{"formula": "CaPdP2O7", "sg": "Imma, No. 74", "case": "F atom occupying an O lattice site (F(O)), site 8h at 0 0.06 0.7, in the growth that favours it most", "xc": "r2SCAN with HSE06 band edges", "formation energy with the Fermi level at midgap [eV]": 1.53}
{"formula": "Y4Ga2O9", "sg": "P21/c, No. 14", "case": "Cl atom occupying an O lattice site (Cl(O)), site 4e at 0.19 0.01 0.61, in the growth that favours it most", "xc": "r2SCAN with HSE06 band edges", "formation energy with the Fermi level at midgap [eV]": -0.04}